At the PBEsol level, FeGeNi4O8 [F-43m, No. 216] (remark: not the ground state; doubtful: it includes the strain energy of another functional's geometry) shows a mixing enthalpy with respect to Fd-3m FeNi2O4 and Fd-3m GeNi2O4 of 20.27 meV atom⁻¹.